Simulation summary

Crystal & Symmetry & System & Method & Remark & Highest stable charge state [e] & Lowest thermodynamically stable charge state [e] \\
\hline
rutile stannic oxide & P4₂/mnm & Li at an interstitial site & r²SCAN with HSE06 band edges & a lower state may be missing & 1 & 0.00 \\